- Cr₃Ti₂Si in R3̄m: r2SCAN meta-GGA number of 3d electrons per titanium atom in filled states 2.9, occupied Ti 3d band centre relative to EF -1.35 eV, number of 3d electrons per chromium atom in filled states 5.3, occupied Cr 3d band centre relative to EF -1.75 eV, number of 3p electrons per silicon atom in filled states 3.0, occupied Si 3p band centre relative to EF -3.80 eV
- TlAg₆O₁₁N in Fmm2: r2SCAN meta-GGA ΔHf -0.29 eV atom⁻¹
- In₃MgLa in I4̄m2: r2SCAN meta-GGA number of 5d electrons per lanthanum atom in filled states 2.1, occupied La 5d band centre relative to EF -1.92 eV, number of 4f electrons per lanthanum atom in filled states 0.1, occupied La 4f band centre relative to EF -1.21 eV, number of 5s electrons per indium atom in filled states 1.1, occupied In 5s band centre relative to EF -6.37 eV
- AuAgRh₂Mg₄ in R3̄m: r2SCAN meta-GGA ratio of absorption cross-section to particle volume for a small sphere suspended in water at wavelengths of 400 to 700 nm 23 μm²/μm³, ratio of absorption cross-section to particle volume for a small sphere suspended in water at wavelengths of 700 to 1350 nm 5.0 μm²/μm³
- HoNi10Si2 in P4/nmm: r2SCAN meta-GGA maximum ρλ over the transport axes 19.9 ×10⁻¹⁶ Ω m²
- FeGa2GeO6 in C2/c: r²SCAN+U highest spin moment in any atom-centred sphere 3.45 μ_B
- GaAgGeSe₄ in I4̄: r²SCAN+rVV10 calculated hydrostatic deformation potential of the lowest direct gap (dE/d ln V) -0.69 eV, bulk modulus 39.2 GPa
- RuLa₄Te₃ in P2/c: r²SCAN+rVV10 number of 5d electrons per lanthanum atom in filled states 2.0, occupied La 5d band centre relative to EF -2.63 eV, number of 4f electrons per lanthanum atom in filled states 0.2, occupied La 4f band centre relative to EF -2.15 eV, number of 4d electrons per ruthenium atom in filled states 7.4, occupied Ru 4d band centre relative to EF -2.08 eV
- MoWErNaO₈ in I4̄: r2SCAN meta-GGA energy separation between the two highest valence bands 0.00 eV
- SnSCNF in Pnma: r²SCAN+rVV10 ⟨V_Bader⟩(Sn) 23.1 Å^3, ⟨V_Bader⟩(C) 11.4 Å^3, ⟨V_Bader⟩(N) 19.6 Å^3, ⟨V_Bader⟩(S) 27.7 Å^3, ⟨V_Bader⟩(F) 13.6 Å^3
- AcLaO₂Te in I4mm: r2SCAN meta-GGA ΔHf -3.29 eV atom⁻¹
- SnSrBaBr₆ in P4₂nm: r²SCAN+rVV10 Sr NQCC (absolute value) 12.8 MHz, position of the highest-frequency peak in the strontium NQR spectrum 1.98 MHz, electric field gradient Vzz at Sn -1.40 ×10²¹ V/m², electric field gradient asymmetry η at the tin nucleus 0.51
- AlInCl₆ in C2: r²SCAN+rVV10 shifted to the HSE06 gap n(589 nm, E ⊥ ab) 1.80, refractive index na at 589 nm 1.85, n (E ∥ b, λ = 589 nm) 1.85
- Au₂Ag₂Cu₇ in P1̄: r2SCAN meta-GGA ΔHf 0.08 eV atom⁻¹
- vanadium monophosphide in Pnma: r2SCAN meta-GGA total magnetic moment per atom 0.00 Bohr magnetons per atom
- Au₂AgSr₅ in I4/mcm: r2SCAN meta-GGA absorptive part of the interband relative permittivity at 0.5 eV 61, absorptive part of the interband relative permittivity at 0.75 eV 43, absorptive part of the interband relative permittivity at 1 eV 39, absorptive part of the interband relative permittivity at 1.25 eV 27, absorptive part of the interband relative permittivity at 1.5 eV 19, absorptive part of the interband relative permittivity at 2 eV 8.6
- PmCeCs₂S₄ in P2/m: r²SCAN+rVV10 ΔE to next VB (same spin) 1.93 eV, ΔE to VB top of opposite spin 1.99 eV
- CaNi2Ga2 in P4/nmm: r2SCAN meta-GGA minimum nickel–gallium bond distance d_min 2.37 Å, minimum calcium–nickel bond distance d_min 3.12 Å
- Rh₃Ho₇ in P6₃mc: r2SCAN meta-GGA ΔHf -0.68 eV atom⁻¹
- Rh₂NiSc₆ in Fmmm: r2SCAN meta-GGA ωp 3.24 eV, r.m.s. Fermi speed 3.31 ×10⁵ m/s, figure of merit ρ0λ 17.8 ×10⁻¹⁶ Ω m², smallest principal plasma frequency 2.73 eV, maximum plasma frequency 3.48 eV, resistivity–mean free path product along the best axis 16.5 ×10⁻¹⁶ Ω m²
- AuCeI₅ in C2/c: r²SCAN+rVV10 minimum gold–iodine bond distance d_min 2.67 Å, minimum cerium–iodine bond distance d_min 2.93 Å
- TiFeCoGa in F-43m: r2SCAN meta-GGA rate of change of the band gap with pressure -0.2 meV/GPa, calculated dE_g/d ln V 0.05 eV, calculated hydrostatic deformation potential of the lowest direct gap (dE/d ln V) 0.03 eV, bulk modulus 213 GPa
- VFe3Si2 in P-3m1: r2SCAN meta-GGA ⟨V_Bader⟩(V) 8.8 Å^3, ⟨V_Bader⟩(Fe) 11.2 Å^3, ⟨V_Bader⟩(Si) 11.1 Å^3
- CaZn2GaAl in I-4m2: r2SCAN meta-GGA 450 nm reflectance 53 %, 550 nm reflectance 62 %, 633 nm reflectance 54 %, 650 nm reflectance 53 %
- C15H14O3 in Pc: r²SCAN + spin-orbit coupling valence-band spin-splitting energy 0.00 meV, spin splitting ΔCB 0.00 meV
- Cu₃Mg₂Ca₂ in C2/m: r2SCAN meta-GGA ratio of absorption cross-section to particle volume for a small sphere suspended in water at wavelengths of 400 to 700 nm 34 μm²/μm³, ratio of absorption cross-section to particle volume for a small sphere suspended in water at wavelengths of 700 to 1350 nm 3.1 μm²/μm³
- Rh₅MgSc₂B₂ in P4/mbm: r2SCAN meta-GGA ε1 at 633 nm 3.9, absorptive part ε2 of the complex permittivity for 633 nm light 20
- Zn₃Ir₂MgSi₂ in P3m1: r2SCAN meta-GGA bulk modulus B 151 GPa
- Al₂BePo₄ in I4̄: HSE06 hybrid DFT calculated energy band gap 1.61 eV
- In₅Se₆ in C2/m: r²SCAN+rVV10 In 5s projected DOS at the Fermi level (states/eV per In atom) 0.19, In 5p projected DOS at the Fermi level (states/eV per In atom) 0.069, Se 4p projected DOS at the Fermi level (states/eV per Se atom) 0.14
- In₃Zr₂Mg in Cmmm: r2SCAN meta-GGA ratio of absorption cross-section to particle volume for a small sphere suspended in water at wavelengths of 400 to 700 nm 12 μm²/μm³, ratio of absorption cross-section to particle volume for a small sphere suspended in water at wavelengths of 700 to 1350 nm 5.6 μm²/μm³
- Au₂SrSb₂ in P4/nmm: r²SCAN+rVV10 ε1 at 633 nm 5.5, absorptive part ε2 of the complex permittivity for 633 nm light 16